DFT results

When Mo(CO)6 adsorbed on a full inhibitor layer of trimethoxy(phenyl)silane (bound by SiPh(OMe)3 → SiC9H13O3* + ½ H2; 1.3 per nm²), less one molecule per cell, on clean W(110) (1.48 nm² supercell) is calculated with transition-state theory on r2SCAN+rVV10 (remark: not checked against measurements; the adsorbed molecule has taken so much charge that it has all but reacted; with estimated vibrations), the Arrhenius activation energy E_a,des for desorption of the intact molecule, T = 250 °C is 5.25 eV, the log10(A_des / s⁻¹) for molecular desorption at 250 °C is 19.5, the log10 of the rate constant for non-dissociative desorption in s⁻¹ at 150 °C is -43.1, the log10 of the rate constant for non-dissociative desorption in s⁻¹ at 250 °C is -31.1 and the log10 of the rate constant for non-dissociative desorption in s⁻¹ at 350 °C is -23.0. When (cyclopentadienyl)tris(dimethylamido)hafnium adsorbed on clean amorphous HfO2 (1.19 nm² supercell) is calculated with transition-state theory on rev-vdW-DF2//r2SCAN+rVV10 (remark: this method missed its lab check on desorption; crowded by its periodic images; one patch of a glass that a learned potential made), the Arrhenius activation energy E_a,des for desorption of the intact molecule, T = 250 °C is 2.35 eV, the log10 of the rate constant for non-dissociative desorption in s⁻¹ at 150 °C is -4.3, the log10 of the rate constant for non-dissociative desorption in s⁻¹ at 250 °C is 1.1, the log10 of the rate constant for non-dissociative desorption in s⁻¹ at 350 °C is 4.7 and the log10 of the rate constant for non-dissociative desorption in s⁻¹ at 450 °C is 7.3. We ran transition-state theory on r2SCAN+rVV10 on H2O adsorbed on a full inhibitor layer of 1,3-dimethylimidazol-2-ylidene (bound by IMe → C5H7N2* + ½ H2; 3.4 per nm²) on clean Cu(111) (1.48 nm² supercell) (remark: this method missed its lab check on layers' densities and losses) and found that its Arrhenius activation energy E_a,des for desorption of the intact molecule, T = 250 °C is 0.38 eV, its log10(A_des / s⁻¹) for molecular desorption at 250 °C is 14.8, its log10 of the rate constant for non-dissociative desorption in s⁻¹ at 150 °C is 10.3, its log10 of the rate constant for non-dissociative desorption in s⁻¹ at 250 °C is 11.2, its log10 of the rate constant for non-dissociative desorption in s⁻¹ at 350 °C is 11.8 and its log10 of the rate constant for non-dissociative desorption in s⁻¹ at 450 °C is 12.2. When MoCl5 adsorbed on a full inhibitor layer of benzaldehyde (bound by benzaldehyde → benzaldehyde*; 2.2 per nm²) on clean TiN(100) (1.78 nm² supercell) is calculated with transition-state theory on rev-vdW-DF2//r2SCAN+rVV10 (remark: not checked against measurements; with estimated vibrations), the Arrhenius activation energy E_a,des for desorption of the intact molecule, T = 400 °C is 3.47 eV, the log10 of the rate constant for non-dissociative desorption in s⁻¹ at 250 °C is -14.2, the log10 of the rate constant for non-dissociative desorption in s⁻¹ at 400 °C is -6.7 and the log10 of the rate constant for non-dissociative desorption in s⁻¹ at 550 °C is -2.0. We ran transition-state theory on optB88-vdW//r2SCAN+rVV10 on tetrakis(ethylmethylamido)hafnium adsorbed on a full inhibitor layer of pyridine (bound by pyridine → pyridine*; 2.5 per nm²) on clean Ru(0001) (1.57 nm² supercell) (remark: not checked against measurements; with estimated vibrations) and found that its Arrhenius activation energy E_a,des for desorption of the intact molecule, T = 250 °C is 1.04 eV, its log10 of the rate constant for non-dissociative desorption in s⁻¹ at 150 °C is 8.0, its log10 of the rate constant for non-dissociative desorption in s⁻¹ at 250 °C is 10.4 and its log10 of the rate constant for non-dissociative desorption in s⁻¹ at 350 °C is 12.0. We ran transition-state theory on optB88-vdW//r2SCAN+rVV10 on (ethylcyclopentadienyl)(pyrrolyl)ruthenium adsorbed on a full inhibitor layer of (dimethylamino)trimethylsilane (bound by SiMe3(NMe2) + H* → SiC3H9* + C2H7N; 2.8 per nm²), less one molecule per cell, on amorphous SiO2 with 4.1 OH per nm² (1.45 nm² cell) (remark: not checked against measurements; one patch of a glass that a learned potential made; the slab has a lower form; with estimated vibrations) and found that its Arrhenius activation energy E_a,des for desorption of the intact molecule, T = 250 °C is 0.85 eV, its log10 of the rate constant for non-dissociative desorption in s⁻¹ at 150 °C is 7.8, its log10 of the rate constant for non-dissociative desorption in s⁻¹ at 250 °C is 9.7 and its log10 of the rate constant for non-dissociative desorption in s⁻¹ at 350 °C is 11.0. When RuO4 adsorbed on bare CoSi2(111), ending in a Si-Co-Si trilayer (1.10 nm² cell) is calculated with transition-state theory on optB88-vdW//r2SCAN+rVV10 (remark: not checked against measurements), the Arrhenius activation energy E_a,des for desorption of the intact molecule, T = 250 °C is 5.01 eV, the log10 of the rate constant for non-dissociative desorption in s⁻¹ at 150 °C is -42.0, the log10 of the rate constant for non-dissociative desorption in s⁻¹ at 250 °C is -30.6, the log10 of the rate constant for non-dissociative desorption in s⁻¹ at 350 °C is -22.8 and the log10 of the rate constant for non-dissociative desorption in s⁻¹ at 450 °C is -17.2.